Calculated properties

PET-OMat-S (machine-learned potential) run on UCoAl (space group P-62m) finished: volume = 16.6 A^3/atom